Q: What does TASK give for ScO2 (space group C2/m) (+2.4% biaxial strain in the (001) plane)?
A: The directionally averaged hole effective mass (harmonic mean) is 1.645 m0.

Q: What does MACE-MPA-0 (machine-learned potential) give for MnAgNaH6 (space group F-43m)?
A: The formation energy from the elements is 0.10 eV atom⁻¹.

Q: What does HSEsol give for hcp Fe (space group P63/mmc)?
A: The average DOS within approximately ±0.2 eV of the Fermi level is 0.787 states/eV per atom and the average Fermi velocity is 5.345 10⁵ m/s.

Q: What does DFT (PBEsol) give for PtCr (space group P4/mmm) (-3% uniaxial strain along [001], other dimensions held) (remark: doubtful)?
A: The E_strain is 18.38 meV per atom.